Relaxed structures from a DFT study of the aqueous cleavage of the Si-O bond of Si(OH)2F-OH by HF with HCl; 3 further explicit waters, its parts already together

They can include metastable forms and fragments. Learned potentials proposed many of the starting structures.

The reactants' complex (1 Cl, 2 F, 11 H, 6 O and 1 Si atoms, singlet), relaxed in B3LYP-D4 in a continuum of water:
21
pbc="F F F"
O -0.252 1.668 1.43
Si -0.413 2.105 -0.107
O -1.735 1.518 -0.863
F -0.463 3.706 -0.128
O 0.894 1.612 -0.958
F 0.051 -2.17 -1.8
Cl -1.209 -1.098 2.301
O 1.925 -0.838 -0.711
O -1.863 -1.31 -0.72
O 1.816 -1.511 1.707
H -0.571 0.779 1.744
H 1.223 -1.402 -1.175
H 0.981 1.859 -1.894
H -1.698 -1.334 0.261
H -2.618 1.849 -0.63
H 1.609 0.108 -0.786
H 1.906 -1.099 0.308
H -0.844 -1.777 -1.306
H -1.929 -0.351 -0.932
H 2.32 -0.912 2.281
H 0.869 -1.401 1.977

The products' complex (1 Cl, 2 F, 11 H, 6 O and 1 Si atoms, singlet), relaxed in B3LYP-D4 in a continuum of water:
21
pbc="F F F"
O -1.618 0.22 0.538
Si -1.857 0.799 -0.947
O -1.834 -0.258 -2.152
F -3.278 1.522 -0.967
O 1.772 -0.058 1.234
F -0.812 1.988 -1.21
Cl 0.606 -2.047 -2.328
O 0.153 1.691 2.177
O 2.118 0.484 -1.232
O -0.01 -1.911 0.711
H -1.107 -0.629 0.661
H 1.596 1.262 -1.49
H 1.165 -0.86 1.154
H -1.054 -0.87 -2.272
H 1.191 0.676 1.662
H 0.015 1.643 3.136
H -0.654 1.306 1.773
H 1.948 0.222 0.251
H 1.673 -0.282 -1.67
H -0.199 -2.73 1.196
H 0.188 -2.167 -0.226

An intermediate (1 Cl, 2 F, 11 H, 6 O and 1 Si atoms, singlet), relaxed in B3LYP-D4 in a continuum of water:
21
pbc="F F F"
O -2.781 -0.067 -2.014
Si -1.769 -0.181 -0.699
O -1.475 1.154 0.306
F -3.08 -0.666 0.267
O -0.934 -1.613 -0.338
F -0.415 0.307 -1.645
Cl 1.388 -0.414 3.188
O 2.111 0.575 -0.849
O 1.493 -1.608 0.443
O 0.86 1.704 1.158
H -2.341 0.21 -2.83
H -2.11 1.246 1.034
H -1.439 -2.227 0.218
H 2.881 0.832 -1.38
H 1.03 1.044 1.914
H 1.326 0.558 -1.439
H 1.908 -0.852 -0.083
H 0.507 -1.649 0.121
H 1.473 -1.291 1.408
H 1.47 1.418 0.407
H -0.103 1.52 0.815

An intermediate (1 Cl, 2 F, 11 H, 6 O and 1 Si atoms, singlet), relaxed in B3LYP-D4 in a continuum of water:
21
pbc="F F F"
O -0.371 1.984 -1.876
Si 0.688 1.923 -0.611
O 1.62 0.567 -0.303
F 0.681 3.065 0.549
O -0.703 1.133 0.337
F 1.93 2.7 -1.439
Cl -0.361 0.416 3.262
O 1.243 -1.309 1.433
O -0.423 -2.885 0.383
O -1.947 -0.913 -0.779
H -0.003 2.358 -2.691
H 2.525 0.602 -0.652
H -1.186 0.359 -0.085
H -0.601 0.946 1.318
H -2.896 -0.94 -0.574
H 1.44 -0.607 0.722
H 0.727 -0.81 2.15
H -0.03 -3.467 -0.287
H 0.582 -1.995 1.002
H -1.02 -2.27 -0.11
H -1.897 -0.857 -1.748
